Task: estimate the r²SCAN ΔSCF on r²SCAN+rVV10 geometries result for a surface Al atom (bonded to H and 3 N; 0.1 Å below the adsorbate-free surface's top heavy atom) beside intact adsorbed SiH3(NMe2) on bare AlN(10-10) (coverage 1.08 per nm²) (remark: its lab check passed, but had no case like this; its calibration, in a metal, may not carry over; at best metastable, as a reacted form is lower).
Answer: Al 2p3/2 BE (vs. E_vac of the adsorbate-free surface, one-point calibration to experiment) 77.39 eV

Q: What does HSE06 on r²SCAN geometries give for an O atom (bonded to 2 Ga and 1 Zn; 3.15 Å from the defect) at an O vacancy holding one H (charge -1; as H on metal; the missing O was bonded to 3 Ga; nearest metals Ga at 1.2 Å, Ga at 1.8 Å, Ga at 2.8 Å, Ga at 2.9 Å and Zn at 3.5 Å) in amorphous Ga-Zn oxide (Ga:Zn = 2:1) (remark: such values missed their lab check; a learned potential made the glass; metals trap two of the electrons)?
A: The ¹⁷O quadrupolar coupling constant C_Q is 5.66 MHz.

Task: estimate the HISS result for a Cr_Al center in B3 aluminum arsenide (net spin 3 μB at charge 0 and 4 μB at charge -1) (remark: such values missed their lab check).
Answer: Franck–Condon shift dFC in charge state 0, from the geometry of charge state -1 0.20 eV, Huang–Rhys factor S for relaxation in charge state 0 from the geometry of charge state -1 11, effective vibrational energy ħΩ of the charge 0 state along the 0/-1 configuration coordinate 17 meV, Franck–Condon shift dFC in charge state -1, from the geometry of charge state 0 0.20 eV, Huang–Rhys factor S for relaxation in charge state -1 from the geometry of charge state 0 11 and effective vibrational energy ħΩ of the charge -1 state along the 0/-1 configuration coordinate 17 meV

Task: estimate the harmonic transition-state theory on rev-vdW-DF2 result for Al(N(CH3)2)Cp* → Al(N(CH3)2)* + Cp* on Al/Ru-terminated RuAl(110) (* = adsorbed) (remark: this method missed its lab check on barriers).
Answer: base-10 logarithm of the per-site reverse rate constant in s⁻¹ at 300 °C and unit coverages 8.2